| compound | space group | system | measured | theory | result |
|---|---|---|---|---|---|
| Li1 Se4 Si1 Y1 | No. 40 | - | - | GW (G₀W₀@r2SCAN) | calculated bandgap energy 3.03 eV |
| F6 Si1 Sr1 | No. 87 | - | - | r2SCAN0 | E_form -3.88 eV atom⁻¹ |
| perovskite CsCaH₃ | No. 221 | - | - | derived from G0W0 with the Bethe-Salpeter equation (from r2SCAN) | calculated optical bandgap mismatch relative to a target of 5.2 eV 0.09 eV |
| Ag2 Rb1 Sb1 Te4 | No. 121 | - | - | r2SCAN+rVV10 | E_form -0.25 eV atom⁻¹ |
| C2 Cl10 O2 Pt5 | No. 1 | - | - | r2SCAN+D4 | calculated bandgap energy 1.61 eV |
| Cd2 Se4 Th1 | No. 66 | - | - | r2SCAN+rVV10 | calculated bandgap energy 1.68 eV |
| Rb2FeAuCl6 | I4/mmm | - | - | r2SCAN+U+rVV10 | magnetic moment 0.00 μB/atom |
| W | Im-3m | no spin | W (bcc, Im-3m): cohesive energy 8.9 eV per atom; W (cubic, Im-3m): density 19.3 g/cm³ | r2SCAN meta-GGA | density 19.19 g/cm³; cohesive energy E_c 7.97 eV atom⁻¹; total DOS at the Fermi energy 0.38 per eV per atom |
| Y2Te3 | R-3m | compare: structure | - | DFT-LDA | calculated LDA band gap 0.56 eV |
| Cs2NbPb2Sn3 | Cmcm | - | - | PBEsol, fully quasi-harmonic | fully quasi-harmonic average linear thermal expansivity at 300 K using the PBEsol functional 24.3 ×10⁻⁶ K⁻¹ |
| tellurantimony (Sb₂Te₃) | - | - | - | HSE06 hybrid DFT | calculated direct band gap 0.48 eV |
| Br1 I1 Sn1 | No. 62 | - | - | r2SCAN+rVV10 | E_form -0.65 eV atom⁻¹ |
| Li1 Ni2 Si2 | No. 129 | - | - | r2SCAN meta-GGA | magnetic moment 0.00 μB/atom |
| Mn2 Ni1 S3 | No. 182 | - | - | r2SCAN+rVV10 | average volume per atom 16.0 Å³ per atom |
| Fe1 H1 O2 | No. 58 | - | Fe1 H1 O2 (goethite (α), Pnma): density 4.27 g/cm³ | DFT (PBE) | density 4.58 g/cm³; signed distance to the hull of all other phases (positive above) 85 meV per atom; cohesive energy E_c 4.46 eV atom⁻¹; total DOS at the Fermi energy 0.05 per eV per atom |
| O6 Ru1 Sr2 Ti1 | No. 87 | - | - | r2SCAN+U | average volume per atom 12.0 Å³ per atom |
| Co1 I6 | No. 88 | - | - | r2SCAN+U | E_form -0.11 eV atom⁻¹ |
| Al1 F7 K1 La1 | No. 19 | - | - | r2SCANh | E_form -4.02 eV atom⁻¹ |
| MnRhP | P-62m | - | - | r2SCAN meta-GGA | Fermi-level spin polarization magnitude 44 % |
| inverse spinel NiFe₂O₄ | No. 74 | - | - | r2SCAN meta-GGA | CBM spin splitting 0.92 eV |
| Cd13Sb10 | P1 | - | - | HSE06 hybrid DFT | calculated bandgap energy 0.55 eV |
| CsAuS | Cmcm | - | - | HSE06 with spin-orbit coupling | difference between the direct and fundamental band gaps (HSE06+SOC) 0.24 eV; decrease in the HSE06 bandgap on including SOC 0.14 eV |
| Pd2 Se3 Tl1 | No. 164 | - | - | r2SCAN+rVV10 | magnetic moment 0.00 μB/atom |
| Mg1 O3 V1 | No. 63 | - | - | r2SCAN meta-GGA | shear elastic modulus 37 GPa; Young's modulus E 100 GPa |